Calculated properties

Formula  Symmetry  System  Method  Remark  Result
OH-terminated α-cristobalite SiO₂(101) with 4.9 single Si-OH groups per nm²  -  gain peak (mostly the symmetric C-H stretch of CH3 bonded to N) in the infrared difference spectrum (after less before, reacting groups only, field normal to the surface, 20 cm-1 line width) of the step Mg-O-H* + Hf(NMe2)4 → Mg-O-Hf(NMe2)3* + HNMe2 (earlier: MgCp2 binds at O-H and loses Cp as CpH, then H2O replaces the grafted group's Cp with OH, releasing CpH), 1.6 nm² cell  r2SCAN+rVV10  not checked against measurements; other bonds also changed, which the equation doesn't show; the product may have lower forms  gain in integrated IR intensity per cell, taken as that of one line of matching height 130 km/mol
non-crystalline In-Ga oxide of metal composition In:Ga = 1:2  -  O atom (neighbours Ga at 1.82 Å (which has 4 O), Ga at 1.84 Å (4 O), In at 2.52 Å (6 O)), defect-free, quenched sample 7, 1 eV broadening, energy scale calibrated to ZnO's measured peak  r2SCAN with a full core hole  not checked against measurements; a learned potential made the glass  peak absorption cross section at the oxygen K edge (1st peak out of 2) 0.93 Mb; σ_peak (O K-edge, 2nd of 2 peaks) 1.20 Mb
clean α-Al₂O₃(0001) surface  -  surface O atom (bonded to 3 Al, and to Ta of the adsorbate; level with the adsorbate-free surface's top heavy atom; one of 3 alike) beside intact adsorbed TaF5, coverage 0.73 per nm²  HSE06 ΔSCF on r2SCAN+rVV10 geometries  its lab check passed, but had no case like this  EB(O 1s) (adsorbate-free surface E_vac = 0, calibrated to one experimental line) 536.38 eV; O 1s chemical shift referenced to the substrate's own O 1s line 1.14 eV
an N vacancy near the interface of Si3N4 on Si(001)  -  2.1 Å into the amorphous Si3N4 from interface 1  r2SCAN  one site in one model; shallow levels aren't counted; a lower state of another sort isn't counted  preferred charge state for a Fermi level at the Si valence-band edge 1 e; most stable charge state for a Fermi level at the Si conduction-band edge 0.00 e
TiSi  Pnma  Hf(Si) center, rich limits set by the pure elements or spontaneous vacancies, ignoring other compounds  optB86b-vdW on r2SCAN geometries  not checked against measurements  dissolution energy of Hf from bulk Hf (Ti-rich) 2.11 eV; dissolution energy of Hf from bulk Hf (Si-rich) 3.65 eV
ordered Hf₀.₅Zr₀.₅O₂  Pc  F(O)–Al(Zr) center, polar orthorhombic phase, Hf and Zr in alternate (001) planes, charge +1, spin 1/2, on the O site with 2 Hf and 1 Zr at a mean 2.11 Å, about C1 symmetry, nucleus: Hf with 7 O at 2.05 to 2.29 Å, 3.64 Å from the atom with the most spin  PBEsol on HSE06 geometries  a lower, rearranged state exists  atomic spin population (Voronoi partitioning) -0.001 electrons
decomposition of RuCl₂(CO)₃* to RuCl(CO)₃* + Cl* on Ru/Si-terminated RuSi(110) in the CsCl structure type, preloaded with 10.3 H/nm²  -  0.97 nm² cell  harmonic transition-state theory on rev-vdW-DF2  this method missed its lab check on clean surfaces' barriers; may be too fast, as any rise to the separated fragments isn't counted  log10 of the forward rate coefficient in s⁻¹ at 200 °C 8.3; log10 of the forward rate coefficient in s⁻¹ at 300 °C 9.2; log10 of the forward rate coefficient in s⁻¹ at 400 °C 9.8; log10 of the reactive sticking probability at 300 °C, assuming no blocking by the layer 0.0
H at an O vacancy site in amorphous In Sn oxide with In and Sn in the atomic ratio 5:1  -  mean over sites  HSE06 + transition-state theory with r2SCAN prefactors  a learned potential made the glass; not checked against measurements; in r2SCAN it would probably ionise first at some sites  log10 of the hop rate (s⁻¹) for the lowest-barrier jump of metal-bound H to form a hydroxyl, charge state +1, 100 °C -1.7; log10 of the hop rate (s⁻¹) for the lowest-barrier jump of metal-bound H to form a hydroxyl, charge state +1, 250 °C 2.6; log10 of the hop rate (s⁻¹) for the lowest-barrier jump of metal-bound H to form a hydroxyl, charge state +1, 400 °C 5.0
NbC  Fm-3m  vacancy-assisted osmium migration, on C's site, paired with a vacancy of C  optB86b-vdW on r2SCAN geometries  not checked against measurements  vacancy–solute binding energy, positive for attraction 0.02 eV
O vacancy with 2 of its neighboring O swapped for 2 N, near the a-SiO₂/a-InGaZnO₄ interface  -  1.3 Å into the amorphous InGaZnO4 from interface 1  HSE06  one site in one model; one charge is only metastable; the glass itself may hold the carrier; includes a wider rearrangement of the stack; this method missed its lab check  Et − Ev (0/-2), a-InGaZnO₄ 3.46 eV
Cl adatom on a freestanding GaTe monolayer  -  -  HSE06  -  q_max (stable charge states) 1 e; minimum stable charge state -1 e
VSi₂  P6₂22  isolated [0001] nanowire with a diameter of 0.95 nm, made, 36 atoms per repeat, as V12Si24  PBEsol on rescaled r2SCAN geometries  -  maximum atomic magnetic moment 1.84 μB; min. on-site moment μ_min (negative if antiparallel to μ_max) -1.13 μB; sum of local magnetic moments per 36-atom cell 1.85 μB
amorphous In-Ga-Zn-O (In:Ga:Zn = 2:3:1)  -  O atom (bonded to 2 In, 1 Ga and 1 Zn; 3.42 Å from the defect) at an O vacancy (charge 0; the missing O was bonded to 2 In and 1 Ga; nearest metals Ga at 1.5 Å, In at 2.4 Å, In at 2.5 Å, Zn at 2.9 Å and Ga at 2.9 Å)  LAK on r2SCAN geometries  such values missed their lab check; a learned potential made the glass  ¹⁷O C_Q -2.92 MHz
reaction of SiHI₂OH with H₂O to form SiI₂(OH)₂ and H₂ in the gas phase  -  -  PW6B95-D3(BJ)//ωB97X-D3(BJ)  -  ΔH of reaction at 298 K -95.5 kJ mol⁻¹
bare monoclinic HfO2(-111)  -  surface O atom (bonded to 3 Hf, and to Si of the adsorbate; 0.5 Å below the adsorbate-free surface's top heavy atom) beside intact adsorbed Si(OEt)4, coverage 0.76 per nm²  PBEsol ΔSCF on r2SCAN+rVV10 geometries  its lab check passed, but had no case like this  EB(O 1s) (adsorbate-free surface E_vac = 0, calibrated to one experimental line) 536.39 eV; O 1s chemical shift referenced to the substrate's own O 1s line 0.74 eV
TiB₂  P6/mmm  Znᵢ center  PBEsol on r2SCAN geometries  not checked against measurements; may not be converged with the cell's size; it pushes an atom of B off its site  solution energy of Zn relative to bulk Zn 8.77 eV
non-crystalline In-Zn oxide of metal composition In:Zn = 2:1  -  Zn atom (bonded to 5 O; to 4 O without the defect; 2.52 Å from the defect) at interstitial H (charge +1; as a hydroxyl; nearest metals Zn at 2.4 Å, In at 2.5 Å, Zn at 2.5 Å, In at 2.9 Å and Zn at 3.1 Å)  r2SCAN  not checked against measurements; a learned potential made the glass; without the cell's charged background, about 0.2 eV higher per unit of positive charge; with the core hole its sign may differ  Zn 1s binding energy shift in the initial-state approximation, relative to the Zn mean in the pristine film -0.12 eV; initial-state zinc 1s core-electron binding energy minus that of the same atom without the defect 0.34 eV
cleavage of the Si–O bond by H₃PO₄ in water for the Si(OH)₃-OSiH₃ cluster model of SiO₂  -  2 further explicit waters, etchant at 1 mol/L, associative path  B3LYP-D4/C-PCM  this method missed its lab check  Gibbs free energy increase at 25 °C between the two points that define the ωB97M-V barrier 68.9 kJ mol⁻¹
the reaction Mo(NH3)Cl5* → Mo(NH2)Cl5* + H* on Mo/N-terminated β-Mo2N(001)  -  -  optB88-vdW//rev-vdW-DF2  this method puts whole depositions too far uphill  reaction energy E_rxn, non-interacting separate adsorbates 0.24 eV
product complex of the gas-phase ligand exchange Co(tmeda)Cl2 + SiH(CH3)3 → CoH(tmeda)Cl + SiCl(CH3)3  -  quartet; tmeda: tetramethylethylenediamine  ωB97X-D3(BJ)  -  r(Si–Cl) for the bond made in the reaction 2.10 Å; Si-Cl Mayer bond order (bond formed by the reaction) 0.98
Al2Sc  Fd-3m  free-standing 2.84 nm thick (111) film, 25 atomic layers, both faces Al-terminated and cut 1.64 Å above the next Sc layer  PBEsol on rescaled r2SCAN geometries  not checked against measurements  formation energy per atom relative to the bulk compound at 0 K (chemical potential of excess atoms taken from aluminum metal) 0.084 eV atom⁻¹; E_excess/A_nominal at 0 K (surplus atoms vs. metallic Al) 1.07 J/m²
amorphous In-Ga-Zn-O (In:Ga:Zn = 5:1:6)  -  In atom (bonded to 6 O at 2.05 to 2.40 Å), defect-free, quenched sample 6  LAK on r2SCAN geometries  such values missed their lab check, which had only other elements; a learned potential made the glass  ¹¹⁵In C_Q -328 MHz
reaction Cu(dmap)2* → Cu(CH3N(CH2)CH2CH(CH3)O)(dmap)* + H* on Al/Cu-terminated θ-CuAl2(101)  -  dmap: 1-dimethylamino-2-propoxide  harmonic transition-state theory on r2SCAN+rVV10//rev-vdW-DF2  the same calculation in rev-vdW-DF2 missed its lab check on barriers; a bond is so stretched that an adsorbate may be little more than its pieces; it probably has a faster way to split  log10 of the forward rate coefficient in s⁻¹ at 200 °C -8.0; log10 of the forward rate coefficient in s⁻¹ at 300 °C -4.5; log10 of the forward rate coefficient in s⁻¹ at 400 °C -2.0
a-InGaZnO₄ obtained at a quenching rate of 3 K ps⁻¹  -  Zn atom (bonded to 5 O; 3.29 Å from the defect) at an O vacancy with one H 2.4 Å away (charge -1; as H on metal; the missing O was bonded to 2 Ga and 1 Zn; the metals nearest to the vacant site are Zn at 1.4 Å, Ga at 1.4 Å, Ga at 2.0 Å, Zn at 3.4 Å and Zn at 3.7 Å)  r2SCAN  not checked against measurements; a learned potential made the glass; it may ionize in a larger cell; metals trap two of the electrons, and in HSE06 such forms are almost never as stable as charge +1; without the cell's charged background, about 0.2 eV higher per unit of positive charge; with the core hole its sign may differ  Zn 1s binding energy shift in the initial-state approximation, relative to the Zn mean in the pristine film -0.01 eV; initial-state zinc 1s core-electron binding energy minus that of the same atom without the defect -0.05 eV
an N dangling bond (backed by three Ga) with S in place of the N near the interface of SiO2 on the polar faces of GaN  -  1.1 Å into the GaN from interface 2, the N face, (000-1), of GaN against SiO2  HSE06  one site in one model; the defect moves or rebonds away from this site; this method missed its lab check  Fermi level position above the GaN VBM where the stable charge state changes between +2 and 0 1.00 eV
gaseous La(SMe)3  -  name: tris(methanethiolato)lanthanum  G0W0@ωB97X-D3(BJ)//ωB97X-D3(BJ)  not checked against measurements  electron binding energy of occupied level 7, numbered downward from the highest with degenerate levels taken together 23.6 eV; electron binding energy of occupied level 8, numbered downward from the highest with degenerate levels taken together 23.9 eV; electron binding energy of occupied level 9, numbered downward from the highest with degenerate levels taken together 26.0 eV; electron binding energy of occupied level 10, numbered downward from the highest with degenerate levels taken together 26.1 eV
interstitial C near the interface of nitrided SiO₂ on 4H-SiC(11-20)  -  5.3 Å into the amorphous SiO2 from interface 2, bonded to 1 O + 1 Si at charge +2, bonded to 1 O + 2 Si at charge -1  HSE06  one site in one model; one charge is only metastable; includes a wider rearrangement of the stack; this method missed its lab check  thermodynamic transition level ε(+1/0) relative to the 4H-SiC valence band maximum -0.12 eV; EC − ε(+1/0) of 4H-SiC 3.25 eV; Et − Ev (+1/0), a-SiO₂ 2.45 eV; (+1/0) charge transition level below the CBM of amorphous SiO₂ 5.02 eV; thermodynamic transition level ε(0/-1) relative to the 4H-SiC valence band maximum 3.43 eV; EC − ε(0/-1) of 4H-SiC -0.29 eV
the transition state of the gas-phase insertion SiCl(CH3)3 + SiHCl → CH3SiHClSiCl(CH3)CH3  -  singlet path  ωB97X-D3(BJ)  -  modulus of the imaginary frequency ω‡ 318 cm⁻¹; sum of Hirshfeld atomic charges Σq over the fragment from reactant 1 0.04 e
a bilayer of H-MoSeTe (Te-Mo-Se from the bottom) on H-MoSeTe (Se-Mo-Te from the bottom) sliding from AbA BcB to AbA CaC stacking  -  sites lettered from the bottom, anions in capitals  LDA  not checked against measurements; the LDA lacks long-range dispersion  energy per unit area required to separate the layers 12.31 meV Å⁻²
bare rutile SnO2(110)  -  etch step *SnCl2 + HCl(g) → *SnCl2-Cl + H (on 1 O) (HCl splitting its H-Cl bond; once the site has reacted with 2 HCl), 1.29 nm² cell  rev-vdW-DF2//r2SCAN+rVV10  not checked against measurements; sensitive to the slab's thickness  E_ads of the reactant (negative if bound) -0.21 eV
aqueous cleavage of the Ga-O bond of Ga(OH)2(H2O)-OZn(OH)(H2O)2 (a cluster model of an oxide of In, Ga, Zn or Sn, such as IGZO or ITO) by HF with H3O⁺  -  3 further explicit waters, etchant at 1 mol/L, its parts already together, a path on which the metal first binds the new group  ωB97M-V/C-PCM//B3LYP-D4  this method missed its lab check; a structure keeps a stray imaginary mode; includes the metal's uptake of water; the metal may hold too few waters; forms with a further bridge, which can be much lower, were left out  Gibbs free energy of the product complex relative to the separated reactants at 25 °C -121.0 kJ mol⁻¹
Sn(NMe2)4 adsorbed on hydroxylated wurtzite ZnO(10-10), with 3.0 terminal OH, 3.0 bridging OH and 3.0 H2O per nm²  -  coverage 0.75 per nm², reacted: SnC8H25N4 (with H from the surface, on O)  ωB97M-V//r2SCAN+rVV10  not checked against measurements; other products may be lower  E_ads for reactive adsorption from the gas phase (negative if exothermic) -1.44 eV